Ge2NiTi(110) [Pmn2_1, orthorhombic] (9.8 Å film) was studied in PET-OMat-S (machine-learned potential), where its surface energy per unit area equals 0.68 J m-2.
Within PET-OMat-S (machine-learned potential), C2GeSn(11-20) [R3m, rhombohedral] (5.1 Å film) is found to have a surface energy per unit area of 0.71 J m-2.